First-principles data

Pt₅Al (010) surface (space group Cmmm), t_film = 17.5 Å / BEEF-vdW / vacuum work function: 5.64 eV
Y3Sc2InN6 (space group Cmmm), (010) surface, 7.1 Å film / GAM (remark: doubtful: it includes the strain energy of another functional's geometry) / surface energy per unit area: 0.87 J/m^2
Ba₂CoNiGa₄ (space group P1̄) / r2SCAN+rVV10 (remark: doubtful: it includes the strain energy of another functional's geometry) / formation energy from the elements: -0.37 eV/atom
Ba₂OsBiO₆ (space group R3̄), S dopant on an O site, sublattice concentration 1/18 / r²SCAN (remark: not the ground state; doubtful: two programs disagree under PBEsol) / M_tot per cell: 9 μ_B